{"compound": "orthorhombic Cu2SnTe3", "space_group": "Fdd2", "method": "r2SCAN+rVV10", "intraband plasma frequency [eV]": 0.52, "r.m.s. Fermi speed [×10⁵ m/s]": 2.36, "ρλ [×10⁻¹⁶ Ω m²]": 459, "plasma frequency along the direction where it is lowest [eV]": 0.39, "plasma frequency along the direction where it is highest [eV]": 0.64, "ρλ product along the best axis [×10⁻¹⁶ Ω m²]": 325}
{"compound": "tetragonal BaCu9Sn4", "space_group": "I4/mcm", "method": "r2SCAN", "intraband plasma frequency [eV]": 2.92, "r.m.s. Fermi speed [×10⁵ m/s]": 5.70, "ρλ [×10⁻¹⁶ Ω m²]": 33.8, "plasma frequency along the direction where it is lowest [eV]": 2.44, "plasma frequency along the direction where it is highest [eV]": 3.14, "ρλ product along the best axis [×10⁻¹⁶ Ω m²]": 28.9}